When Al_Mg in Cu2MgS4Ti (space group I-42m) is calculated with r2SCAN with HSE06 band edges (remark: further charges may be stable), the transition level above valence band (+1/0) is 1.61 eV and the transition level below conduction band (+1/0) is 0.34 eV.